Calculated properties

Crystal & Case & Method & Remark & Result \\
\hline
monoclinic HfO$_2$(-111) chlorinated to 2.3 terminal and 6.9 bridging Cl per square nanometre & etch step *HfCl2 + HCl(g) → *HfCl2-Cl + H (on 1 O) (HCl splitting its H-Cl bond), at a site where one Hf atom starts bonded to O at 1.98, O at 2.03, O at 2.06, O at 2.17, O at 2.31, Cl at 2.42, Cl at 2.73 Å, 1.31 nm² cell & ωB97M-V//r²SCAN+rVV10 & not checked against measurements; includes the strain of a crowded layer & activation barrier (from the adsorbed state) 2.29 eV; transition-state energy (relative to the separated reactants) 2.02 eV; reverse barrier 0.21 eV; overall barrier (largest rise from any state to a later one) 2.29 eV \\
Ge(100)-(2×1), with one H on each dimer atom & reaction GeCl4 → GeCl3* + Cl*, 1.28 nm² cell & HSE06-D3(BJ)//r²SCAN+rVV10 & r2SCAN+rVV10 missed its lab check on barriers; from a constrained structure, not a true saddle & activation barrier (from the adsorbed state) 1.17 eV; transition-state energy (relative to the separated reactants) 0.64 eV \\
OH-terminated α-cristobalite SiO$_2$(101), 4.9 single SiOH/nm² & reaction O-ZrCl3* + H2O + H2O → O-ZrCl2(OH)* + HCl + H2O (co-reactant's ligand exchange; following O-H* + ZrCl4 → O-ZrCl3* + HCl; the grafted Zr is bonded to one O and one OH of the surface), 1.63 nm² supercell & ωB97M-V//r²SCAN+rVV10 & r2SCAN+rVV10 missed its lab check on barriers & activation barrier (from the adsorbed state) 1.42 eV; transition-state energy (relative to the separated reactants) -0.38 eV; reverse barrier (from the adsorbed products) 0.21 eV; overall barrier (largest rise from any state to a later one, desorption included) 2.02 eV \\
Si(111) with one H on each top Si atom & etch step (*Si)GeH2Cl + HF(g) + H2O(g) → *SiH + GeH2ClF(g) + H2O(g) (HF breaking the last Ge-Si back bond, with H2O as the proton's relay), 1.15 nm² supercell & HSE06-D3(BJ)//r²SCAN+rVV10 & r2SCAN+rVV10 missed its lab check on barriers & activation barrier (from the adsorbed state) 1.89 eV; transition-state energy (relative to the separated reactants) 1.14 eV; reverse barrier (from the adsorbed products) 1.50 eV \\
bare W(110) & reaction SiPh(OMe)3 → SiPh(OMe)2* + OMe* (SiPh(OMe)3 = trimethoxy(phenyl)silane), 1.13 nm² cell & RPBE//r²SCAN+rVV10 & r2SCAN+rVV10 missed its lab check on barriers; crowded by its periodic images & activation barrier (from the adsorbed state) 0.72 eV; transition-state energy (relative to the separated reactants) -0.46 eV \\
(2×2) N-adatom reconstruction of GaN(0001) (otherwise H-covered) & reaction CH3* + H* → CH4(g) (recombinative desorption) at an adatom and the nearest rest atom (N-CH3 and Ga-H), 1.05 nm² supercell & HSE06-D3(BJ)//r²SCAN+rVV10 & r2SCAN+rVV10 missed its lab check on barriers; a spin crossing wasn't calculated; its electronic state is in doubt & activation barrier 4.06 eV; reverse barrier (from the adsorbed products) 2.40 eV \\
bare Cu(111) & reaction Ru(chd)(CO)3 → Ru(CO)3* + chd* (Ru(chd)(CO)3 = tricarbonyl(1,3-cyclohexadiene)ruthenium), 0.88 nm² cell & r²SCAN+rVV10 & this method missed its lab check on barriers; a lower path may exist; a lower, reacted state exists; crowded by its periodic images & activation barrier (from the adsorbed state) 0.09 eV \\
a-Al$_2$O$_3$ slab with 7.2 surface OH per nm² & reaction C6H6N* + H2 → aniline + H* at a full inhibitor layer of aniline (bound by aniline + OH* → C6H6N* + H2O; 4.5 per nm²), surface cell area 1.11 nm² & optB88-vdW//r²SCAN+rVV10 & r2SCAN+rVV10 missed its lab check on layers' densities and losses; one patch of a glass that a learned potential made; the slab has a lower form & activation barrier (from the adsorbed state) 1.76 eV; transition-state energy (relative to the separated reactants) 1.66 eV; reaction energy (from the separated reactants to the adsorbed products) 1.01 eV; reaction energy (from the separated reactants to the separated products) 1.68 eV; desorption energy of the gaseous product 0.66 eV \\